Computed values

## gas-phase dissociation SiF3(OEt) → SiF3 + OEt
r2SCAN-D4//ωB97X-D3(BJ) results
remark: not checked against measurements; a structure keeps a stray imaginary mode
BDE at 0 K: 5.04 eV

## the gas-phase dissociation AsO2F → AsO2 + F
CCSD(T)//ωB97X-D3(BJ) results
remark: not checked against measurements
BDE at 0 K: 3.95 eV

## dissociation of GaOBr into GaBr and O in the gas phase
CCSD(T)//ωB97X-D3(BJ) results
remark: not checked against measurements
BDE at 0 K: 3.22 eV

## the gas-phase dissociation PhEt → CH2Ph + CH3, parent molecule: ethylbenzene
ωB97M-V//ωB97X-D3(BJ) results
remark: not checked against measurements
BDE at 0 K: 3.33 eV

## CH2FCF2 + CHF2 dissociation channel of the isolated CHF2CF2CH2F molecule, parent molecule: 1,1,2,2,3-pentafluoropropane
ωB97M-V//ωB97X-D3(BJ) results
remark: not checked against measurements
BDE at 0 K: 3.98 eV

## W(PF3)2 + PF3 dissociation channel of the isolated W(PF3)3 molecule
PBE0-D3(BJ)//ωB97X-D3(BJ) results
remark: not checked against measurements
BDE at 0 K: 2.99 eV

## Si(CF3)3 + CF3 dissociation channel of the isolated Si(CF3)4 molecule
B2GP-PLYP-D3(BJ)//ωB97X-D3(BJ) results
remark: not checked against measurements
BDE at 0 K: 3.46 eV

## BO + OH dissociation channel of the isolated BO(OH) molecule
ωB97M-V//ωB97X-D3(BJ) results
remark: not checked against measurements
BDE at 0 K: 6.21 eV

## gas-phase dissociation Mo(Me-amd) → Mo + Me-amd, Me-amd: N,N'-dimethylacetamidinato
PBE0-D3(BJ)//ωB97X-D3(BJ) results
remark: not checked against measurements
BDE at 0 K: 2.55 eV

## dissociation of GeH2FCl into GeHFCl and H in the gas phase
PBE0-D3(BJ)//ωB97X-D3(BJ) results
remark: not checked against measurements
BDE at 0 K: 3.33 eV

## the gas-phase dissociation SiMe2(SiMe3) → SiMe(SiMe3) + CH3
B2GP-PLYP-D3(BJ)//ωB97X-D3(BJ) results
remark: not checked against measurements
BDE at 0 K: 2.93 eV

## vapor-phase Mn(OAc) splitting into one manganese atom and OAc
ωB97M-V//ωB97X-D3(BJ) results
remark: not checked against measurements
BDE at 0 K: 3.56 eV

## the gas-phase dissociation Pd(CO) → Pd + CO
r2SCAN-D4//ωB97X-D3(BJ) results
remark: not checked against measurements
BDE at 0 K: 2.42 eV

## gas-phase dissociation GaMe(NH3) → Ga(NH3) + CH3
ωB97M-V//ωB97X-D3(BJ) results
remark: not checked against measurements
BDE at 0 K: 2.65 eV

## gas-phase dissociation GeMe2(iPr) → GeMe(iPr) + CH3
r2SCAN-D4//ωB97X-D3(BJ) results
remark: not checked against measurements
BDE at 0 K: 2.10 eV

## GaCl + PH3 dissociation channel of the isolated GaCl(PH3) molecule
r2SCAN-D4//ωB97X-D3(BJ) results
remark: not checked against measurements
BDE at 0 K: 0.16 eV

## gas-phase dissociation SiMe3(NC4H8) → SiMe3 + NC4H8, ligand: pyrrolidino
ωB97M-V//ωB97X-D3(BJ) results
remark: not checked against measurements
BDE at 0 K: 4.12 eV

## gas-phase dissociation GeCl2(thf) → GeCl2 + THF, thf: tetrahydrofuran
PBE0-D3(BJ)//ωB97X-D3(BJ) results
remark: not checked against measurements
BDE at 0 K: 0.78 eV

## gas-phase dissociation Co(CO)(NO)(NCMe) → Co(NO)(NCMe) + CO, NCMe: acetonitrile
PBE0-D3(BJ)//ωB97X-D3(BJ) results
remark: not checked against measurements
BDE at 0 K: 1.22 eV

## the gas-phase dissociation c-C3F6O → C3F5O (SMILES FC(F)(F)[C]1OC1(F)F) + F, parent molecule: hexafluoropropylene oxide
ωB97M-V//ωB97X-D3(BJ) results
remark: not checked against measurements
BDE at 0 K: 5.09 eV

## Mo(CO)4(PF3) + CO dissociation channel of the isolated Mo(CO)5(PF3) molecule
PBE0-D3(BJ)//ωB97X-D3(BJ) results
remark: not checked against measurements
BDE at 0 K: 1.79 eV

## dissociation of TaHCl3 into TaHCl2 and Cl in the gas phase
r2SCAN-D4//ωB97X-D3(BJ) results
remark: not checked against measurements
BDE at 0 K: 4.68 eV

## the gas-phase dissociation CF3CF=CHF → CF3CFCF + H, parent molecule: (Z)-1,2,3,3,3-pentafluoropropene
ωB97M-V//ωB97X-D3(BJ) results
remark: not checked against measurements
BDE at 0 K: 4.98 eV

## dissociation of CF3OCH3 into CF3OCH2 and H in the gas phase, parent molecule: methyl trifluoromethyl ether
ωB97M-V//ωB97X-D3(BJ) results
remark: not checked against measurements
BDE at 0 K: 4.26 eV